First-principles data

According to SOGGA11, In3GaSbAs3 (space group Amm2) has a B0 of 55 GPa.

According to PBEsol, Fe7Pt (space group Im-3m) has a B0 of 202 GPa.